Calculated properties

Within r2SCAN+rVV10, LiMo2O6 in R3 is found to have a spin polarisation of the current, negative for the minority spin of 0.00 %, a root-mean-square Fermi velocity of 5.89 10⁵ m/s, a lowest plasma frequency of any direction of 3.93 eV, a resistivity times mean free path of 17.5 10⁻¹⁶ Ω m², a resistivity times mean free path, along the best axis of 15.8 10⁻¹⁶ Ω m² and a resistivity times mean free path, along the worst axis of 18.5 10⁻¹⁶ Ω m². Within hybrid DFT (HSE06), LuYCu2O4 in P-3m1 is found to have a computed least direct gap of 4.09 eV and a computed band gap with spin-orbit coupling of 3.97 eV. Cs3InAs2 in Pbca was studied in r2SCAN+rVV10, where its shear modulus equals 6 GPa and its Young's modulus equals 15 GPa. Within DFT (r2SCAN), SnBrF in P212121 is found to have a volume of 25.8 Å³/atom. TlMg2SbO6 in R3 was studied in hybrid DFT (HSE06), where its computed band gap equals 2.77 eV. AgCuB2Se4 in I-4 (temperature: 300) was studied in DFT (r2SCAN), where its lattice thermal conductivity in its best direction at 300 K by the Boltzmann equation in r2SCAN equals 1.83 W/(m K), its mean lattice thermal conductivity with one isotope of each element at 300 K by the Boltzmann equation in r2SCAN equals 1.88 W/(m K), its share of the heat-carrying phonons' scattering that is by four-phonon collisions at 300 K by the Boltzmann equation in r2SCAN equals 12.8 %, its free path beyond which half of the heat is carried at 300 K by the Boltzmann equation in r2SCAN equals 19.8 nm, its lattice thermal conductivity along a at 300 K by the Boltzmann equation in r2SCAN equals 1.83 W/(m K) and its lattice thermal conductivity along b at 300 K by the Boltzmann equation in r2SCAN equals 1.83 W/(m K). Ba2Ir3O9 in I23 was studied in DFT (r2SCAN), where its bulk modulus equals 86 GPa. Within DFT (r2SCAN), the (001) surface of epsilon-Cu3Sb in Pmmn is found to have a work function of 4.56 eV.